Calculations on the band of the Ge-Cl stretch of Cl bonded to Ge (one mode per cell) at the reacting site before the step Cl* + H* → HCl(g) (at neighbouring atoms of two dimers in one row (Ge-Cl and Ge-H)) on otherwise clean Si(001)-(2×1) surface (2.4 nm² cell) with r2SCAN+rVV10 yield a ν̃_harm of 371 1/cm and a harmonic frequency with H replaced by D of 371 1/cm.
With PBEsol, we obtain for the band of the wag of CH2 bonded to C and Si (mixed with the rock of CH3 bonded to C; one mode per cell) at the reacting site after the step O-H* + Si(nPr)(OMe)3 → O-Si(nPr)(OMe)2* + MeOH on α-cristobalite SiO2(101) with 4.9 single silanols per nm² (1.6 nm² cell) (remark: such values missed their lab check in r2SCAN+rVV10; the product may have lower forms) a ν̃_harm of 1191 1/cm.